We ran PET-MAD-S 1.6 (machine-learned potential) on CdCN2 (R-3m, rhombohedral) (under biaxial strain of -1% in the (0001) plane) and found that its energy difference ΔE with respect to the unstrained lattice is 1.055 meV atom⁻¹ and its mean in-plane stress σ_∥ (positive = tensile) is -1.294 GPa.
When CdNi4Sc (F-43m, cubic) is calculated with GGA-PBEsol, the E_form is -0.39 eV/atom.
We ran r2SCAN+SOC on PbBeS2 (Pmc2_1, orthorhombic) and found that its CBM effective mass is 0.60 m₀.
We ran r2SCAN meta-GGA on WV2C2 (R-3m) and found that its mass density is 9.588 g/cm3, its average nearest-neighbor distance is 2.041 Å, its cell parameter a is 2.988 Å, its unit-cell parameter c is 20.81 Å and its mean bond length between the W site and its 6 nearest neighbours is 2.180 Å.
We ran HSE06 hybrid DFT on Hf3S4Se2 (Cm, monoclinic) (remark: doubtful) and found that its CBM effective mass is 0.57 m₀.
We ran HSE12s on Ga2Mg6N (Fm-3m, cubic) and found that its atomic volume is 17.7 A^3/atom.
We ran r2SCAN+D3(BJ) on F (Fmmm) (at 2 GPa) (remark: doubtful: two programs disagree under rVV10) and found that its atomic volume is 12.4 A^3/atom.
We ran vdW-DF3-opt2 on CdI2-type SiS2 (P-3m1, trigonal) (uniaxial strain ∥ [11-20]: -0.5%) and found that its energy difference ΔE with respect to the unstrained lattice is 0.275 meV atom⁻¹ and its applied uniaxial stress (σ > 0 for tension) is -0.970 GPa.